PET-OMAD-S (machine-learned potential) gives CaCu2SiS4 (I-42m) an arithmetic mean of the Voigt and Reuss shear moduli of 15.59 GPa, a modulus of elasticity (Hill average) of 43.26 GPa, an elastic tensor component C11 of 114.5 GPa, an elastic tensor component C12 of 75.75 GPa, an elastic tensor component C13 of 61.90 GPa and an elastic tensor component C33 of 54.40 GPa.
MACE-MPA-0 (machine-learned potential) gives Ru2TiMoSi4 (Pm) an arithmetic mean of the Voigt and Reuss shear moduli of 69.99 GPa, a modulus of elasticity (Hill average) of 185.8 GPa, an isotropic Poisson ratio (VRH) of 0.327, an isotropic aggregate VP of 6.231 km/s, a vt (polycrystal) of 3.159 km/s and a ΘD (elastic) of 442.0 K.
r²SCAN gives CdSO4 (Cmcm) an arithmetic mean of the Voigt and Reuss shear moduli of 29.65 GPa, a modulus of elasticity (Hill average) of 76.94 GPa, an isotropic Poisson ratio (VRH) of 0.298, an isotropic aggregate VP of 4.844 km/s and a vt (polycrystal) of 2.600 km/s.
MACE-MPA-0 (machine-learned potential) predicts that MgRhCuIn (Pmmm) has an arithmetic mean of the Voigt and Reuss shear moduli of 34.16 GPa, a modulus of elasticity (Hill average) of 92.10 GPa, an isotropic Poisson ratio (VRH) of 0.348, an isotropic aggregate VP of 4.312 km/s, a vt (polycrystal) of 2.082 km/s and a ΘD (elastic) of 275.9 K.
SevenNet-0 (machine-learned potential) predicts that Ti3Rh2Pd (P4/mmm) has an arithmetic mean of the Voigt and Reuss shear moduli of 22.44 GPa, a modulus of elasticity (Hill average) of 64.18 GPa, an elastic tensor component C11 of 162.5 GPa, an elastic tensor component C12 of 138.2 GPa, an elastic tensor component C13 of 141.6 GPa and an elastic tensor component C33 of 228.8 GPa.
PET-MAD-S 1.6 (machine-learned potential) predicts that Y4NS3 (I4/mmm) has an arithmetic mean of the Voigt and Reuss shear moduli of 55.91 GPa, a modulus of elasticity (Hill average) of 140.5 GPa, an elastic tensor component C11 of 233.4 GPa, an elastic tensor component C12 of 23.55 GPa, an elastic tensor component C13 of 34.57 GPa and an elastic tensor component C33 of 212.7 GPa.
PET-OMat-S (machine-learned potential) predicts that Mn4Pd4Ge (I4/mmm) (remark: not the ground state) has an arithmetic mean of the Voigt and Reuss shear moduli of 27.72 GPa, a modulus of elasticity (Hill average) of 76.49 GPa, an elastic tensor component C11 of 147.6 GPa, an elastic tensor component C12 of 72.20 GPa, an elastic tensor component C13 of 96.87 GPa and an elastic tensor component C33 of 128.9 GPa.
MACE-MPA-0 (machine-learned potential) predicts that Cs2Pb2O3 (R-3m) has an arithmetic mean of the Voigt and Reuss shear moduli of 12.83 GPa, a modulus of elasticity (Hill average) of 32.41 GPa, an elastic tensor component C11 of 58.51 GPa, an elastic tensor component C12 of 18.68 GPa, an elastic tensor component C13 of 5.77 GPa and an elastic tensor component C33 of 36.85 GPa.